2H-MoTe₂ [P6₃/mmc], Cr at an interstitial site; r²SCAN+rVV10 with HSE06 band edges (remark: a lower state may be missing; a further charge may be stable); maximum stable charge state, q_max 2 e; lowest stable charge state q -1 e